Ni2MnIn (P42/mmc, No. 131)
functional: DFT (PBEsol)
calculated E_gap: 0.0 eV